Simulation summary

At the CCSD(T)//ωB97X-D3(BJ) level, the dissociation of InBr3(C2H4) into InBr2(C2H4) and Br in the gas phase (remark: not checked against measurements) shows a ΔE_diss(0 K) of 3.33 eV.

According to r2SCAN-D4//ωB97X-D3(BJ), the dissociation of gaseous YS into Y and S atoms (remark: not checked against measurements; an atom's spin-orbit lowering may be too small) has a ΔE_diss(0 K) of 5.57 eV.

According to PBE0-D3(BJ)//ωB97X-D3(BJ), the gas-phase dissociation AlF3(OMe2) → AlF2(OMe2) + F (remark: not checked against measurements) has a ΔE_diss(0 K) of 6.85 eV.

According to PBE0-D3(BJ)//ωB97X-D3(BJ), the gas-phase dissociation La(iPrCp)2 → La(iPrCp) + iPrCp (remark: not checked against measurements; a ground state's spin is unsure) has a ΔE_diss(0 K) of 4.17 eV.